Computed values

## BaO$_6$OsRu (P2/m, monoclinic)
r2SCAN results
E$_{form}$: -1.68 eV atom⁻¹

## NiSiTe (R-3m, rhombohedral)
r²SCAN+rVV10 results
E$_{form}$: -0.27 eV atom⁻¹